First-principles data

Experiment gives unstrained ZnS (phase not stated) a hole mass of 0.57 m_e (weighted average). According to PBE+D3(BJ)+U, 6H-ZnS (biaxial ε_∥ = -4.5%, (0001) plane) has a m_h* (harmonic average over directions) of 0.467 m_0.